[HSE] monoclinic HfO2 (P2_1/c), (V_O + Nb_Hf) complex, charge +2, spin 1/2, on the O site with 3 Hf at a mean 2.08 Å, about C1 symmetry, nucleus: Hf with 7 O at 2.04 to 2.30 Å, 3.48 Å from the atom with the most spin (remark: hardly checked against measurements for such a metal; the isotropic part lacks core polarization): smallest-magnitude principal value of the ¹⁷⁷Hf hyperfine tensor = 18.6 MHz, ¹⁷⁷Hf principal hyperfine coupling constant (middle by magnitude) = 19.4 MHz, ¹⁷⁷Hf principal hyperfine coupling constant (largest in magnitude) = 21.6 MHz
[HSE] Hf1 O4 Zr1 (Pc), (W_Hf + La_Zr) complex, polar orthorhombic phase, Hf and Zr in alternate (001) planes, charge -3, spin 1, about C1 symmetry, nucleus: Hf with 7 O at 2.06 to 2.24 Å, 3.34 Å from the atom with the most spin (remark: hardly checked against measurements for such a metal; the isotropic part lacks core polarization): smallest-magnitude principal value of the ¹⁷⁷Hf hyperfine tensor = -1.56 MHz, ¹⁷⁷Hf principal hyperfine coupling constant (middle by magnitude) = -3.45 MHz, ¹⁷⁷Hf principal hyperfine coupling constant (largest in magnitude) = -3.58 MHz